Computed values

tetragonal VW3 in No. 123
functional: MS2
density of states within about 0.2 eV of the Fermi level: 0.379 states/eV per atom
mean Fermi velocity: 7.331 10⁵ m/s

In2GaP3 in I-4m2, at 1 GPa
functional: PBEsol
volume: 23.2 Å³ per atom

monoclinic AgBSe2 in No. 9
functional: r2SCAN
remark: without LO-TO splitting
highest zone-center phonon frequency: 803 cm⁻¹

tetragonal WMn2Pt in No. 123, uniaxial strain ε = +0.8% along [110]
functional: PET-OMat-S (machine-learned potential)
remark: without LO-TO splitting
highest zone-center phonon frequency: 239 cm⁻¹

orthorhombic MgB2C2 in No. 58, +5.4% shear, axes [010] and [001]
functional: r2SCAN
lowest optical phonon at the zone centre (negative if imaginary): 150.7 cm⁻¹
mean electronic relative permittivity: 7.731
long-wavelength refractive index (mean over directions): 2.780

BaLuO6Cl in P312
functional: WC
lowest optical phonon at the zone centre (negative if imaginary): -63.99 cm⁻¹

monoclinic MgCd2Se3 in No. 9
functional: PBEsol
formation energy: -0.78 eV per atom

CaHfSb in P4/nmm
functional: PBEsol
density of states within about 0.2 eV of the Fermi level: 0.370 states/eV per atom
shear modulus (Hill average): 37.86 GPa
Young's modulus (Hill average): 95.61 GPa
elastic constant C11: 112.3 GPa
elastic constant C12: 67.70 GPa
elastic constant C13: 32.93 GPa

monoclinic KAlSe2 in No. 5
functional: WC
mean electron effective mass: 0.30 electron masses

Ti2NbCoIr2Al6 in Amm2
functional: PBEsol
volume: 14.4 Å³ per atom

Y6Ge2TeSe3 in C2
functional: SevenNet-l3i5 (machine-learned potential)
transverse speed of sound in a polycrystal: 2.291 km/s
elastic Debye temperature: 257.6 K

cubic TaRuBi in No. 216
functional: PBEsol on HSE06 bands with spin–orbit coupling
electron mobility at 300 K (mean over directions): 489.1 cm²/(V s)
hole mobility at 300 K (mean over directions): 109.2 cm²/(V s)